Simulation summary

Sc3AsTe2 [R-3m]
functional: linear response in LDA
largest Stoner product: 0.50

Y2Sc3Rh2 [C2/m]
functional: linear response in LDA
largest Stoner product: 0.70

B2 cobalt monoaluminide
functional: linear response in LDA
largest Stoner product: 0.68

Ga4Se3S2 [C2/m]
functional: linear response in LDA
largest Stoner product: 0.23